Computed values

Crystal; Space group; Case; Theory; Remark; Result
cubic Y2O3; Ia-3, #206; H–H complex (H_{i}–H_{i}), charge +1, spin 1/2, about C1 symmetry, nucleus: O with 4 Y at 2.24 to 2.32 Å and 1 H at 2.54 Å, 2.54 Å from the atom with the most spin; r2SCAN on HSE06 geometries; "this charge is never the stable one; in a test radical the isotropic part was over 25% off the all-electron value"; "Fermi contact hyperfine coupling a_iso of ¹⁷O -15.2 MHz; anisotropic ¹⁷O hyperfine coupling constant b (A∥ = a + 2b) -9.74 MHz"
the second transition state in the aqueous cleavage of the Si-Si bond of Si(OH)3-SiH2BH3⁻ (a cluster model of boron-doped silicon) by OH⁻; -; "3 further explicit waters, etchant at 1 mol/L, associative path; at this point: Si-Si breaks and H transfer"; B3LYP-D4/C-PCM; continuum solvation is poor at so high a charge; "Si-Si bond distance (bond to the leaving group) 3.071 Å; imaginary frequency magnitude 189 cm^-1"
amorphous InGaZnO4 with a low mass density of 4.75 g cm⁻³; -; "O atom (bonded to 2 In and 1 Ga; 3.24 Å from the defect) at an O vacancy (charge 0; the missing O was bonded to 2 In and 1 Ga; nearest metals Ga at 1.4 Å, In at 2.0 Å, In at 2.0 Å, Ga at 3.1 Å and Zn at 3.1 Å)"; r²SCAN; "such values missed their lab check; a learned potential made the glass"; "C_Q(¹⁷O) 5.22 MHz; ηQ 0.39"
reaction Ni(acac)2(g) + 16 O3(g) → Ni(s) + 10 CO2(g) + 7 H2(g) + 16 O2(g); -; acac: acetylacetonate; rev-vdW-DF2; this method missed its lab check, putting depositions too far uphill; "electronic contribution to the reaction energy -51.12 eV; ΔrG at 200 °C, pi = 1 bar for every gas -62.45 eV; ΔrG at 300 °C, pi = 1 bar for every gas -64.59 eV; ΔrG at 400 °C, pi = 1 bar for every gas -66.70 eV"
monoclinic HfO2; P2_1/c, #14; Tc-on-Hf substitution, charge +2, spin 1/2, about C1 symmetry, nucleus: O with 1 Tc at 1.98 Å and 2 Hf at 2.10 to 2.12 Å, 1.98 Å from the atom with the most spin; r2SCAN on HSE06 geometries; -; "e²qQ/h for ¹⁷O -4.96 MHz; Voronoi atomic spin population ρ 0.014 electrons"
Mo_Si near the a-SiO2/monolayer MoS2 interface; -; 5.3 Å from interface 2 in a-SiO2, coordinated by 4 O; HISS; "one site in one model; the same calculation in HSE06 missed its lab check"; Et − EV (+1/0, ML MoS2) 0.49 eV
NiSi2; Fm-3m, #225; vacancy-mediated Be diffusion, substitutional on the Si site, paired with V_Si; PBEsol on r2SCAN geometries; "the same calculation in r2SCAN missed its lab check; an upper bound"; activation energy of diffusion at a fixed vacancy concentration 1.56 eV
β-Si3N4; -; C–Hf complex (C_{Si}–Hf_{Si}), charge -1, spin 1/2, about Cs symmetry, nucleus: Si with 4 N at 1.73 to 1.78 Å, 2.89 Å from the atom with the most spin, mean of 2 alike; HSE; the isotropic part lacks core polarization; "smallest-magnitude principal value of the ²⁹Si hyperfine tensor -39.2 MHz; ²⁹Si A-tensor principal component of second-largest magnitude -40.2 MHz; largest-magnitude principal component of A(²⁹Si) -49.3 MHz"
NbSi2; P6222; C trapped at a vacancy of Nb, C next to 4 Si; r2SCAN+rVV10 on rescaled r2SCAN geometries; not checked against measurements; "vacancy trapping energy of interstitial carbon neglecting zero-point energy (positive when trapping is favorable) 1.05 eV; C–vacancy binding energy (relative to interstitial C, positive for attraction, with r2SCAN ZPE correction) 1.04 eV"
amorphous mixed oxide of indium, gallium and zinc in the atomic proportions 2:3:1; -; "O atom (bonded to 2 In and 2 Ga; to 1 In and 2 Ga without the defect; 3.68 Å from the defect) at an O vacancy (charge +2; the missing O was bonded to 2 Ga and 1 Zn; nearest metals Ga at 2.0 Å, Zn at 2.1 Å, Zn at 2.7 Å, Ga at 3.2 Å and Ga at 3.2 Å)"; r²SCAN; "such values missed their lab check; a learned potential made the glass; includes a lasting rearrangement of the glass"; "C_Q(¹⁷O) -3.06 MHz; ηQ 0.53"
diamond cubic Si; Fd-3m, #227; substitutional Sr impurity, charge state +1, 1 unpaired electron, off-center Sr; GGA-PBEsol; "rough, as its spin state depends on the k-points; rough, as it relaxed to another structure than r2SCAN's; that move may be an artifact of one k-point"; "shortest Sr–Si distance among the neighbors of Sr and of its initial site 3.00 Å; distance r(Sr–Si) to the 2nd nearest of the Si atoms adjacent to Sr or to its site before relaxation 3.04 Å; d(Sr–Si) for the 3rd–4th closest Si atoms among the neighbours of Sr and of its original site 3.06 Å; Sr–Si distance (5th to 6th nearest Si among the neighbors of Sr and of its initial site) 3.19 Å"
Ruddlesden-Popper Sr4Ti3O10 with 2 Ba for Sr in 2 formula units; -; lowest arrangement found, stress-free, space group Cm; r2SCAN+rVV10; not checked against measurements; "Ba effective coordination number 12.0; maximum deviation of barium from its ideal crystallographic position 0.01 Å; mean bond distance around Ti 1.963 Å; shortest Ti–ligand distance 1.923 Å; Ti effective coordination number 6; maximum deviation of titanium from its ideal crystallographic position 0.12 Å"
free-standing ZrO2 slab (parent phase: polar orthorhombic Pca21, orientation: (111), cation layers: 6); -; P ∥ c, 1×2 supercell of area 92 Å², 2 OH⁻/H⁺ adsorbate pairs on the +/− polar faces, 2 La on Zr sites plus 1 V_O, dopants in the first cation layer at the + face; r2SCAN+rVV10; this method missed its lab check; segregation energy E_seg relative to the centre of the film (negative if favourable) -2.031 eV per La
Si0.5Ge0.5(100)-(2×1):H (one H per dimer atom); -; etch step (*GeH)(*Si)2SiH + Cl2(g) → (*Si)2SiHCl + *GeHCl (Cl2 breaking the Si-Ge dimer bond), scission of the 2.46 Å bond at the Si center initially coordinated by one H (1.49 Å), two Si (2.35, 2.36 Å) and one Ge (2.46 Å), 1.22 nm² cell; r2SCAN+rVV10; "not checked against measurements; one random arrangement of the alloy; the molecule's second half may instead land elsewhere or escape"; ΔE_rxn from isolated reactants to product -3.25 eV
corundum (Al2O3); -; La–La complex (La_{Al}–La_{Al}), charge +1, spin 1/2, about C1 symmetry, nucleus: Al with 6 O at 1.80 to 2.01 Å, 1.96 Å from the atom with the most spin; HSE; -; "e²qQ/h of ²⁷Al 4.30 MHz; quadrupolar asymmetry parameter ηQ 0.58; Voronoi atomic spin population ρ -0.008 electrons; PAW-sphere s spin population of the atom -0.002 electrons; atomic p spin population ρp (PAW sphere) -0.004 electrons; d contribution to the site's PAW-sphere spin magnetisation -0.002 electrons"
wurtzite AlN; -; Pt-on-Al substitution, total magnetic moment 1 μB for q = -2 and 0 μB for q = -3; DD-r2SCAN; such values missed their lab check; "Franck–Condon relaxation energy in charge state -2 after a vertical transition from charge state -3 1.03 eV; HR factor, q = -2, starting at the q = -3 geometry 60; ħΩ (charge -2, -2/-3 configuration coordinate) 14 meV; Franck–Condon relaxation energy in charge state -3 after a vertical transition from charge state -2 1.02 eV; HR factor, q = -3, starting at the q = -2 geometry 47; ħΩ (charge -3, -2/-3 configuration coordinate) 18 meV"